First-principles data

DFT-PBEsol gives a thin (10-10)-oriented layer of Ag2CrO2 (~10 Å thick) a net magnetic moment μ of 0.52 Bohr magnetons per atom.

DFT-HSE06 gives a thin (010)-oriented layer of gadolinium monosilicide (~8 Å thick, outermost Gd replaced by Ti) a net magnetic moment μ of 2.01 Bohr magnetons per atom.

DFT-r2SCAN predicts that AgCrTe2(11-20) (R-3m) (d_slab = 7.9 Å) has a net magnetic moment μ of 0.75 Bohr magnetons per atom.

SOGGA gives CoPd2 (I4/mmm) a net magnetic moment μ of 0.89 Bohr magnetons per atom.

vdW-DF2 predicts that the (010) surface of sanguite (KCuCl3) (P21/c) (13.7 Å film) (remark: not the ground state) has a net magnetic moment μ of 0.20 Bohr magnetons per atom.

DFT-PBEsol gives silver nickelate(100) (C2/m) (d_slab = 10.4 Å) a net magnetic moment μ of 0.15 Bohr magnetons per atom.

PBEsol+SOC gives Eu2O2S (P-3m1) a net magnetic moment μ of 2.38 Bohr magnetons per atom.

DFT-PBEsol predicts that Ca4MnHgO6 (C2/m) has a net magnetic moment μ of 0.41 Bohr magnetons per atom.

SOGGA gives MnGaAl2 (I4/mmm) a net magnetic moment μ of 0.48 Bohr magnetons per atom.

DFT-r2SCAN gives Al2InMnS8Zn2 (C2/m) a net magnetic moment μ of 0.29 Bohr magnetons per atom.

HISS predicts that the (100) surface of BaY2NiO5 (Immm) (3.7 Å film) (remark: not the ground state) has a net magnetic moment μ of 0.22 Bohr magnetons per atom.

HLE16 gives BaFeO6Te(11-20) (P312) (d_slab = 5.1 Å) a net magnetic moment μ of 0.44 Bohr magnetons per atom.

DFT-PBEsol gives CoIr2Pt(11-20) (R3m) (d_slab = 8.1 Å) a net magnetic moment μ of 0.49 Bohr magnetons per atom.

PBEsol+SOC predicts that cerium niobate (C2/c) has a net magnetic moment μ of 0.16 Bohr magnetons per atom.

DFT-r2SCAN predicts that the (10-10) surface of CoPt3 (R-3m) (7.8 Å film) has a net magnetic moment μ of 0.78 Bohr magnetons per atom.

r2SCAN+rVV10 gives wolframite-type iron tungstate a net magnetic moment μ of 0.67 Bohr magnetons per atom.